Sb4SSe3Te2 (space group Cm), 2D form, 1-layer by r2SCAN+D3(BJ) => cleavage energy 0.3 J/m²